At the RPBE ΔSCF on r²SCAN+rVV10 geometries level, a surface Ru atom (bonded to 2 H and 9 Ru; level with the adsorbate-free surface's top heavy atom; one of 3 alike) beside reacted Hf(NEt2)4 (turned into C16H41HfN4 (with H from the slab, with no bond to the surface)) on H_fcc/Ru(0001) at θ_H = 1 (θ = 0.63 nm⁻²) (remark: its lab check passed, but had no case like this; other products may be lower) shows a binding energy of the Ru 3d5/2 photoemission line (zero at the Fermi level, calibrated using one measured line) of 279.73 eV and a XPS chemical shift of Ru 3d5/2 from the substrate component of -0.27 eV.